Computed values

Calculations on 2H-SnS2 (P-3m1) (+1% biaxial strain in the (0001) plane, other dimensions held) with PBE0@PBE yield a theoretical smallest direct gap of 3.029 eV. As measured, unstrained SnS2 (CdI2 type, P-3m1) has a smallest direct gap of 2.88 eV (single crystal, forbidden direct transitions, optical absorption).
Calculations on rock-salt barium sulfide (Fm-3m) (+1% biaxial strain in the (001) plane) with GLLB-SC yield a theoretical smallest direct gap of 4.476 eV. When unstrained BaS (NaCl type, Fm-3m) is measured, the smallest direct gap is 3.94 eV (single crystal, 2 K, direct gap at X point).
With DFT-HSE06, we obtain for zinc-blende aluminum phosphide (F-43m) a theoretical smallest direct gap of 4.209 eV. When AlP (F-43m) is measured, the smallest direct gap is 3.62 eV (zincblende, 300 K, excitonic gap, photoluminescence).
With GW (G0W0 from PBE), we obtain for wurtzite aluminum arsenide (P63mc) a theoretical smallest direct gap of 2.595 eV. Experiment gives AlAs (zincblende, F-43m) a smallest direct gap of 3.03 eV (300 K, excitonic gap, photoluminescence).
Calculations on RbN3 (P4/mmm) with DFT-PBEsol yield a theoretical smallest direct gap of 3.713 eV.
With HSE06@PBE, we obtain for BeCa2N2 (I4/mmm) a theoretical smallest direct gap of 2.240 eV.
With DFT-HSE06, we obtain for indium phosphide (-1% uniaxial strain along [111]) a theoretical smallest direct gap of 1.296 eV. Measurements on unstrained InP (F-43m) find a band gap of 1.35 eV (300 K).
With DFT-PBEsol, we obtain for layered lithium cobalt oxide (R-3m) (+1.5% biaxial strain in the (0001) plane) (remark: doubtful) a theoretical smallest direct gap of 0.984 eV.
Calculations on fluorite-type strontium bromide with DFT-PBE yield a theoretical smallest direct gap of 4.476 eV.
With LAK, we obtain for NaCl-type sodium iodide a theoretical smallest direct gap of 4.537 eV. When NaI (Fm-3m) is measured, the band gap is 5.86 eV.
With DFT-PBEsol, we obtain for lithium niobite (LiNbO2) a theoretical smallest direct gap of 1.664 eV.
With DFT-r2SCAN, we obtain for ScGaN2 (P3m1) a theoretical smallest direct gap of 2.692 eV.